Calculated properties

FrNaS (space group P4/nmm)
functional: r2SCAN+rVV10 shifted to the HSE06 gap
direct absorption edge (α = 1 μm⁻¹): 3.17 eV
theoretical offset of the absorption onset above the band gap: 0.14 eV
direct absorption edge (α = 10 μm⁻¹): 4.12 eV
direct absorption coefficient at 589 nm: 0.00 per μm
photovoltaic efficiency limit of a 0.5 μm film from direct optical transitions: 2.8 %